the aqueous half-reaction [SnF3(OH)(H2O)2] + 2 e⁻ ⇌ [SnF3(OH)]²⁻ + 2 H2O by r²SCAN-D4/SMD//B3LYP-D4 with no outer waters and a literature proton hydration energy (remark: the same calculation in ωB97M-V/SMD missed its lab check; the method's mean absolute error on like measurements is 0.26 V) → standard electrode potential vs SHE -0.40 V
α-cristobalite SiO$_{2}$(101) surface with a single-silanol density of 4.9 nm⁻², reaction O-SiMe3* + Al2Me6 → O-Al2Me5* + SiMe4 (inhibitor's displacement; following O-H* + SiMe3(NMe2) → O-SiMe3* + HNMe2; the grafted Si is bonded to one O of the surface), surface supercell of 1.63 nm² by r²SCAN+rVV10 → interatomic distance of the newly created Al-O bond in the reaction product 1.73 Å
gaseous La(OH)3, name: trihydroxolanthanum by ωB97M-V//ωB97X-D3(BJ) (remark: not checked against measurements) → vertical ionisation energy (VIE) 10.34 eV, ionization energy (adiabatic) 9.18 eV, EA_v 0.07 eV, adiabatic electron affinity (AEA) 0.17 eV, negative-ion vertical detachment energy 0.32 eV
bixbyite In$_{2}$O$_{3}$ [Ia-3, #206], nitrogen in an interstitial position (N$_{\mathrm{i}}$), using elemental reference phases for the atomic chemical potentials by HSE06 (remark: a lower state may be missing; not checked against measurements) → formation energy (E$_{F}$ = E$_{g}$/2) 2.98 eV, defect charge state q (E$_{F}$ at midgap) 2 e, formation energy at the VBM for charge state +3 -0.62 eV, formation energy at the VBM for charge state +2 0.38 eV, formation energy at the VBM for charge state +1 2.45 eV, formation energy at the VBM for charge state 0 4.66 eV
CuAu-ordered GaAlAs2 [P-4m2], interstitial H, an ordered alloy, with the pure elements as reservoirs by HSE06 (remark: a lower state may be missing; not checked against measurements) → formation energy (E$_{F}$ = E$_{g}$/2) 1.39 eV, defect charge state q (E$_{F}$ at midgap) -1 e, formation energy at the VBM for charge state +1 0.51 eV, formation energy at the VBM for charge state -1 2.32 eV
splitting of the silicon model compound Si(SiH$_{3}$)F$_{2}$-SiH$_{3}$ at the Si-Si bond by HF in water, associative attack at 1 molar etchant, with 3 more water molecules included explicitly by r²SCAN-D4/SMD//B3LYP-D4 (remark: this method missed its lab check; the change with temperature is unreliable) → log10 of the Eyring rate constant per bond (s⁻¹) at 80 °C and 1 M etchant 1.8
GaN (wurtzite), Lu content 16.7% of cation sites, (0001) film, -2% epitaxial strain, one Ga$_{40}$Lu$_{8}$N$_{48}$ SQS supercell by r2SCAN (remark: the same calculation in r2SCAN+rVV10 missed its lab check) → high-frequency dielectric constant perpendicular to the c axis 5.53, out-of-plane optical dielectric constant (parallel to c) 5.77
gaseous SiMe2(OEt)2⁺, doublet, cation of: diethoxydimethylsilane by ωB97X-D3(BJ) → ZPE 5.872 eV
polar orthorhombic (Pca21) Hf0.5Zr0.5O2 with Ti on 6.25% of the cation sites, clamped to the polar phase's (111) plane at +3% biaxial strain, in its own lowest orientation, one quasi-random Hf15Zr15Ti2O64 cell by HSE06 on r²SCAN+rVV10 geometries (remark: not checked against measurements) → shift of the highest occupied level from its position in the polar Pca2_1 film, using anion alignment 0.00 eV, conduction band edge relative to that of the polar Pca21 film, with levels aligned at the anions 0.00 eV
clean (111) surface of copper, F atom (bonded to 3 Cu of the surface; one of 2 alike) of reacted XeF2 (split into Xe (with no bond to the surface) and 2 × F (on Cu)), adsorbate coverage of 1.14 per nm² by r²SCAN+rVV10 (remark: other products may be lower) → minimum F–Cu bond distance to the substrate 2.05 Å, longest F–Cu(surf) bond length 2.08 Å, height h above the top non-H atom of the adsorbate-free slab 1.4 Å
melt-quenched amorphous InGaZnO$_{4}$ (quench rate 270 K/ps), mean spectrum of 8 random O atoms, quenched structure 2, no defects, broadening of 1 eV, energy axis shifted so the ZnO peak matches experiment by LAK with a full core hole on r²SCAN geometries (remark: not checked against measurements; a learned potential made the glass) → O K-edge σ$_{abs}$ at peak 1 of 2 0.91 Mb, σ$_{peak}$ (O K-edge, 2nd of 2 peaks) 0.74 Mb
MoOCl$_{3}$ adsorbed on the Si-terminated (10-11) surface of hexagonal MoSi$_{2}$ by detailed balance with unit sticking on optB88-vdW//rev-vdW-DF2 (remark: the same calculation in rev-vdW-DF2 missed its lab check on binding energies; some starts fell apart, so it may be short-lived) → log10(k$_{des}$/s⁻¹) at 200 °C -13.5, log10(k$_{des}$/s⁻¹) at 300 °C -7.8, log10(k$_{des}$/s⁻¹) at 400 °C -3.9
Ga-Zn-O in the amorphous phase (Ga:Zn at. ratio 2:1), Ga atom (bonded to 5 O; to 4 O without the defect; 3.84 Å from the defect) at interstitial H (charge -1; as H on metal; nearest metals Ga at 1.6 Å, Ga at 1.9 Å, Ga at 2.6 Å, Zn at 2.7 Å and Zn at 3.2 Å) by HSE06 on r²SCAN geometries (remark: such values missed their lab check; a learned potential made the glass; usually not the lowest form at this charge) → ⁷¹Ga quadrupole coupling C_Q (eQV_zz/h) -10.9 MHz
cubic O$_{3}$Sc$_{2}$ [Ia-3, #206], nitrogen on the oxygen site (N$_{\mathrm{O}}$), charge -1, atom: Sc with 1 N at 2.07 Å and 5 O at 2.10 to 2.20 Å, 2.1 Å from the defect by PBEsol ΔSCF on r²SCAN geometries (remark: such values missed their lab check, which had only other elements) → Sc 2p core-level shift relative to the same site in the perfect crystal -0.94 eV, Sc 2p core-level shift with respect to the site-averaged pristine bulk value -0.96 eV
solid ZrF4, framework structure, space group P42/m, 8 formula units per primitive cell by r²SCAN+rVV10//rev-vdW-DF2 (remark: the same calculation in rev-vdW-DF2 missed its lab check on differences between like compounds; melting and decomposition are ignored) → log10 VP (Pa, 25 °C) -28.8, log10 VP (Pa, 400 °C) -3.9, log10 VP (Pa, 450 °C) -2.6, log10 VP (Pa, 500 °C) -1.4, temperature giving 1 Torr saturation vapor pressure over the solid 978 K
Pt in place of one Si atom 4.5 Å below the Si-terminated IrSi(011) surface, axes b < a < c by RPBE on rescaled rev-vdW-DF2 geometries (remark: the same calculation in rev-vdW-DF2 missed its lab check on pure metals; a whole plane shifted sideways, so it may depend on the slab's size) → energy to replace one silicon atom with platinum using the elemental solids as reservoirs 2.90 eV
the gas-phase silylation Ga(CH3)3 + SiH2Cl2 → Ga(SiHCl2)(CH3)2 + CH4 by transition-state theory with Eckart tunneling on CCSD(T)//ωB97X-D3(BJ) (remark: not checked against measurements; its basis overbinds saddles with such heavy atoms, so the barrier is probably too low) → log10(k$_{∞}$/cm³ molecule⁻¹ s⁻¹) at 100 °C -33.6, log10(k$_{∞}$/cm³ molecule⁻¹ s⁻¹) at 200 °C -29.7, log10(k$_{∞}$/cm³ molecule⁻¹ s⁻¹) at 300 °C -27.0, log10(k$_{∞}$/cm³ molecule⁻¹ s⁻¹) at 400 °C -25.1
hydroxylated monoclinic ZrO2(-111), with 4.5 bridging OH per nm², bis(ethylcyclopentadienyl)ruthenium adsorbed on a full inhibitor layer of ethanol (bound by EtOH + OH* → C2H5O* + H2O; 4.5 per nm²), 1.33 nm² cell, gas at 10 Pa by transition-state theory on r²SCAN+rVV10 (remark: not checked against measurements; with estimated vibrations) → log10(equilibrium coverage) of the molecularly adsorbed species at 250 °C, as a fraction of sites and with reactions neglected -8.1
silver incorporated on the aluminum sublattice at the Σ5 (310) symmetric tilt grain boundary about [001] in CsCl-type RuAl, solute coverage 1.18 atoms/nm² by r2SCAN (remark: not checked against measurements) → segregation energy at the most favourable site relative to the corresponding bulk RuAl site, negative if bound -1.67 eV
aqueous conversion of [Co(C2H8N2)2(H2O)2]²⁺ (octahedral, quartet, ligand bound by 4 amine N) to [Co(C2H8N2)2(H2O)]²⁺ (square pyramidal, doublet, ligand bound by 4 amine N), balanced by liquid water; ligand, in any protonation state: ethylenediamine by ωB97M-V/SMD//B3LYP-D4 with no outer waters (remark: not checked against measurements) → standard Gibbs energy change at 25 °C 19.4 kJ/mol
polar orthorhombic (Pca21) Hf0.5Zr0.5O2 with Sc on 6.25% of the cation sites and compensating vacancies on 1.56% of the O sites, (111) film at -1% biaxial strain, one quasi-random Hf15Zr15Sc2O63 cell, uniform polarization reversal through the tetragonal structure by LDA (remark: not checked against measurements) → activation barrier for ferroelectric switching 40.5 meV per formula unit, ΔE(reversed − initial), same dopant site occupancy 4.9 meV per formula unit, P$_{s}$ along c (ΔP/2) 54.2 μC/cm²
hydrogenated amorphous silicon carbonitride (SiCN:H) with 21% H (modelled as Si46N32C26H28), reaction Si-N + H2O → Si-OH + H-N of one molecule with one Si-N bond, at one 1.79 Å bond picked as typical, with the attacked Si bonded to 4 N, and the leaving N to 3 Si at angles of 115° and 124° to the bond by r²SCAN+rVV10 (remark: the glass is a bond-switching model; other bonds change too; this glass's gap and easiest reactions may be those of defects) → zero-point energy correction to the pre-reaction complex energy (relative to the free gas and the empty glass) 0.12 eV
Mg2Ru5B4 [Pbam], r2SCAN structure, axes c < a < b by r²SCAN with spin–orbit coupling + Boltzmann transport with a constant mean free path (remark: not checked against measurements) → transverse Lorentz-force magnetoresistance Δρ/ρ (mean over three axes, B × MFP = 100 T nm) 3.0 %, transverse Lorentz-force magnetoresistance Δρ/ρ (mean over three axes, B × MFP = 1000 T nm) 61 %, orbital magnetoresistance with field parallel to current (average of three axes, B times mean free path = 100 T nm) 0.82 %, orbital magnetoresistance with field parallel to current (average of three axes, B times mean free path = 1000 T nm) 14 %
reaction Al(CH3CH(CH2)CH3)* + H* → Al* + CH3CH(CH3)CH3* on Al-terminated Al3Ti(110) by harmonic transition-state theory on r²SCAN+rVV10//rev-vdW-DF2 (remark: the same calculation in rev-vdW-DF2 missed its lab check on barriers) → log10 of the forward rate constant in s⁻¹ at 200 °C, per site at unit coverages -5.9, log10 of the forward rate constant in s⁻¹ at 300 °C, per site at unit coverages -2.5, log10 of the forward rate constant in s⁻¹ at 400 °C, per site at unit coverages -0.2, log10 of the backward rate constant in site⁻¹ s⁻¹ at 300 °C and unit coverages -2.5